[PBE0-D3(BJ)/SMD//B3LYP-D4] Ge–O bond cleavage in GeH(SiH3)2-OH (a cluster model of SiGe) by H2O2 in aqueous solution with the reagent's O–O bond left intact, with 3 extra explicit water molecules and 1 M etchant, via an associative route other than the lowest route identified (remark: this method missed its lab check): ΔG‡(25 °C, largest rise from reactants or any earlier minimum) = 90.0 kJ mol⁻¹
[RPBE on rescaled r2SCAN geometries] tantalum hemicarbide (Ta2C) in No. 164, bound N–vacancy pair, with the vacancy on the Ta site,, N in a Ta vacancy surrounded by 5 Ta and 1 C, C host atoms displaced from ideal sites, vacancy creation included, N supplied from N2 gas, removed Ta to pure Ta (remark: not checked against measurements): heat of solution without zero-point correction = 3.23 eV, solution energy with zero-point vibrational energy (ZPVE) evaluated at the r2SCAN level = 3.26 eV
[r2SCAN ΔSCF] wurtzite GaN in P63mc, F on N's site next to Sc on Ga's site, charge +2, atom: F with 1 Sc at 2.09 Å and 3 Ga at 2.19 to 2.31 Å, part of the defect (remark: such values missed their lab check, which had only other elements): F 1s XPS chemical shift vs. F on the N site (q = +2) = 0.49 eV, initial-state contribution to the F 1s core-level shift relative to substitutional F on the N site in charge state +2 = 0.27 eV, F 1s XPS shift due to final-state effects (referenced to fluorine substituting for nitrogen in the +2 charge state) = 0.22 eV
[rev-vdW-DF2] RhCl(CO)2 adsorbed on Si-terminated MnP-type RhSi(011) (axes b < a < c) precovered with 3.8 N(CH3)2 per nm², A = 1.58 nm²: r(Rh–Cl) within the adsorbate = 2.67 Å
[rev-vdW-DF2//r2SCAN+rVV10] (0001)-oriented α-Al2O3 with a hydroxylated surface, 15.3 bridge-bonded OH per nm², reaction O-AlMe2* + O3 → O-AlMe(CH2-OOOH)* (oxidant's insertion; following O-H* + AlMe3 → O-AlMe2* + CH4; the grafted Al is bonded to one O and one OH of the surface), surface supercell of 1.37 nm² (remark: not checked against measurements; a higher saddle may lie on the way; an electron probably moves on adsorption; its electronic state is in doubt; one determinant describes ozone poorly; the surface has already gained unpaired spins): highest minimum-to-saddle barrier = 1.05 eV
[r²SCAN] rhombohedral lanthanum aluminate in No. 167, point defect Cu(Al), charge +2, atom: Al with 6 O at 1.86 to 1.99 Å, 3.9 Å from the defect (remark: the ground state's spin is unsure): net Bader charge on Al in the ground state = 2.52 e, Al Bader charge variation ΔQ with respect to the perfect lattice = 0.00 e
[HSE] P vacancy near the interface between Al2O3 and In-terminated InP(001), 7.9 Å into the InP from interface 2, the lower cation-terminated (001) face of InP against Al2O3, at a site bonded to 4 In (remark: one site in one model): net spin moment of the cell at charge +3 = 0.00 μB, nearest In–In spacing across the vacancy for q = +3 = 5.12 Å
[r²SCAN] grain boundary diffusion of S along the Σ5 (310)[001] symmetric tilt grain boundary in fcc Au (remark: this method missed its lab check): diffusion activation energy along [001], including any defect formation = 0.56 eV
[r2SCAN ΔSCF on r2SCAN+rVV10 geometries] bare rutile-phase TiO2 (110) substrate, C atom (in C5HF6O2; bonded to 3 F and C; one of 2 alike) of reacted hexafluoroacetylacetone (enol) (split into C5HF6O2 (on Ti) and H (on O)), surface coverage 0.87 nm⁻² (remark: not checked against measurements; other products may be lower): ΔBE(C 1s) relative to the C bonded to 3 F and C in gaseous hfacH, average of 2 such atoms = -1.05 eV, initial-state part of the C 1s shift (relative to C bonded to 3 F and C in gaseous Hhfac, a mean over 2 such atoms) = 0.24 eV, final-state (screening) part of the C 1s shift (relative to C bonded to 3 F and C in gaseous Hhfac, a mean over 2 such atoms) = -1.29 eV
[DD-r2SCAN] monoclinic hafnium oxide in No. 14, Ba(Hf)-F(O) complex, 3-fold Hf-coordinated O site, mean distance 2.08 Å, total magnetic moment 1 μB for q = -2 and 0 μB for q = -3 (remark: it has rearranged away from the named sites; one charge is never the lowest (negative U); such values missed their lab check): E_opt (vertical), electron photoionization to the conduction band from charge -3 = 1.40 eV
[r2SCAN+rVV10] (Zn, W) co-doped monoclinic Hf0.5Zr0.5O2 (P21/c) with 3.12% Zn and 3.12% W on the cation sites, fully relaxed, single Hf15Zr15ZnWO64 SQS: Born effective charge Z* of Zn (average) = 2.64 e, Born effective charge Z* of Hf (average) = 5.21 e, Born effective charge Z* of Zr (average) = 5.27 e, Born effective charge Z* of W (average) = 6.75 e, Born effective charge Z* of O (average) = -2.60 e
[LAK on r2SCAN geometries] amorphous gallium-zinc oxide (1:5 Ga:Zn), O atom (bonded to 1 Ga and 3 Zn; 3.59 Å from the defect) at interstitial H (charge -1; as a hydroxyl; nearest metals Zn at 2.4 Å, Ga at 2.4 Å, Zn at 2.5 Å, Zn at 2.7 Å and Zn at 2.7 Å) (remark: such values missed their lab check; a learned potential made the glass; metals trap two of the electrons, and in HSE06 such forms are almost never as stable as charge +1; includes a lasting rearrangement of the glass): electric quadrupole coupling constant C_Q of the O-17 nucleus = -3.72 MHz
[r2SCAN molecular dynamics] self-supported h-BN sheet one atomic layer thick, one impact of a neutral 5 eV F atom, normal incidence, aimed 0.1 Å from the highest B atom, on a line passing 0.10 Å from an B at the top and 1.38 Å from an N at the top, slab at 0 K, depths below the host's highest atom, negative above it (remark: one trajectory, not a mean): projectile nearest-neighbour distance after 1.2 fs = 3.06 Å, projectile nearest-neighbour distance after 9.7 fs = 2.42 Å, projectile nearest-neighbour distance after 18 fs = 1.72 Å, projectile nearest-neighbour distance after 26.5 fs = 1.07 Å, projectile nearest-neighbour distance after 32.4 fs = 1.48 Å, projectile nearest-neighbour distance after 54.7 fs = 2.59 Å
[HSE] rutile germanium dioxide, point defect Fe(Ge), charge 0, spin 1, about D2h symmetry, nucleus: O with 3 Ge at 1.87 to 1.93 Å, 4.31 Å from the atom with the most spin, mean of 2 alike: ¹⁷O principal hyperfine coupling constant (smallest in magnitude) = -0.16 MHz, ¹⁷O A-tensor eigenvalue of intermediate magnitude = -0.19 MHz, principal component of A(¹⁷O) with the largest absolute value = 1.01 MHz, core correction A_1c to the ¹⁷O Fermi-contact hyperfine coupling = -0.36 MHz
[HSE06 on r2SCAN geometries] amorphous In-Ga oxide (In:Ga = 1:2), Ga atom (bonded to 4 O at 1.79 to 1.89 Å), defect-free, quenched sample 3 (remark: such values missed their lab check; a learned potential made the glass): quadrupole interaction constant C_Q of the ⁷¹Ga nucleus = -17.3 MHz
[r2SCAN on r2SCAN+rVV10 geometries] Ru(0001)-(1×1)-H with H in all fcc hollows, C atom (in a molecule with no bond to the surface; bonded to H and 2 C; one of 5 alike) of intact adsorbed benzaldehyde, surface coverage 0.99 nm⁻²: net Bader charge of the carbon atom in the ground state = 0.01 e, full span of initial-state C 1s XPS shifts within the set of like atoms (highest − lowest) = 0.16 eV
[RPBE] Zn diffusion in the fcc Ir matrix, away from grain boundaries (remark: the same calculation in r2SCAN missed its lab check): E_a (diffusion, incl. any defect formation) = 3.88 eV
[HSE06 (partly with r2SCAN force constants) + T-matrix and Boltzmann transport] wurtzite ZnO in P63mc, interstitial Fe, charge +3, 5 unpaired electrons, no free-carrier scattering, 1e20 defects/cm³, averaged over directions (remark: the same calculation in r2SCAN missed its lab check on dopants that give free carriers; the defect's scattering is probably a little low; leaves out scattering by the defect's spin or reorientation): lattice contribution to thermal conductivity at 300 K including boundary scattering with L_b = 20 nm = 7.16 W/mK, lattice contribution to thermal conductivity at 300 K including boundary scattering with L_b = 100 nm = 10.9 W/mK, lattice contribution to thermal conductivity at 300 K including boundary scattering with L_b = 1000 nm = 15.4 W/mK
[PBEsol on HSE06 geometries] zinc-blende gallium arsenide in No. 216, As(Ga)-H(i) complex, charge 0, spin 1/2, about C3v symmetry, nucleus: As with 1 H at 1.56 Å and 3 As at 2.52 Å, part of the defect, 2.52 Å from the atom with the most spin (remark: this charge is never the stable one; the isotropic part lacks core polarization; in a test radical the isotropic part was over 25% off the all-electron value): A_iso(⁷⁵As) = 2226 MHz, ⁷⁵As anisotropic hyperfine constant b (A∥ = a + 2b) = 15.8 MHz
[LC-ωPBE-D3(BJ)/SMD//B3LYP-D4] Ge-H bond cleavage of cluster Ge(SiH3)3-H (SiGe model) by OH⁻(aq) with N(CH3)4⁺(aq), direct reaction with 1 M pre-associated etchant without forming an adduct, 3 extra explicit solvent waters (remark: this method missed its lab check; no saddle was found, so a constrained structure stands in for it): ΔG(TS1) vs. separated reactants (Ge-O forms, Ge-H breaks, 25 °C) = 126.5 kJ mol⁻¹
[LAK on r2SCAN geometries] Zn2SnO4 (P4122) doped with W on 6.25% of the Sn sites (7.7×10²⁰ cm⁻³), regularly spaced neutral dopants, constrained to the pristine r2SCAN cell, no SO coupling (remark: not checked against measurements; dopant states pin the Fermi level, so the carrier count is an estimate): electron–dopant scattering potential (rms matrix element × cell volume) for states 0.63 Å⁻¹ apart and 1.11 eV from the band edge = 41 eV Å³
[ωB97M-V/SMD//B3LYP-D4 with no outer waters] aqueous conversion of [Ta(C6H6NO6)(OH)2(H2O)] (pentagonal bipyramidal, singlet, ligand bound by 1 amine N and 3 carboxyl O) to [Ta(C6H6NO6)(OH)2] (octahedral, singlet, ligand bound by 1 amine N and 3 carboxyl O), balanced by liquid water; ligand, in any protonation state: nitrilotriacetate (remark: not checked against measurements): standard Gibbs free energy change at 25 °C = 13.2 kJ mol⁻¹
[r2SCAN ΔSCF on r2SCAN+rVV10 geometries] bare Co(0001) surface, surface Co atom (bonded to 9 Co, and to O of the adsorbate; 0.1 Å above the adsorbate-free surface's top heavy atom; one of 2 alike) beside intact adsorbed tBuCOOH, surface coverage 1.19 nm⁻² (remark: its lab check passed, but had no case like this; its calibration, in a metal, may not carry over; about the mean of a spin-split line): BE(Co 2p3/2) relative to the Fermi edge with single-line experimental calibration = 778.25 eV
[DD-PBE0 on HSE06 geometries] A-type lanthanum oxide, N(O)-Sr(La) complex, charge +3, spin 1/2, on the O site with 4 La at a mean 2.39 Å, about C1 symmetry, nucleus: La with 6 O at 2.34 to 2.64 Å and 1 N at 3.29 Å, 3.29 Å from the atom with the most spin (remark: the isotropic part lacks core polarization): isotropic hyperfine constant a_iso of ¹³⁹La = 7.24 MHz, axial component T of the ¹³⁹La A-tensor (A∥ = a_iso + 2T) = 1.85 MHz